Calculated properties

We ran r2SCAN meta-GGA on an excess argon atom in a-Ti37Al27C36 (averaged over the simulated samples) (remark: not checked against measurements; a site's energy may be too low, if the glass itself settled; a saddle's energy may be too low, if the glass itself settled; a most stable site has a host atom moved to another place, and a lower one may have been missed; an unconverged hop may be higher; leaves out a cell with no converged saddle; a learned potential made the glass) and found that its ΔZPE of the diffusion activation energy is -0.01 eV.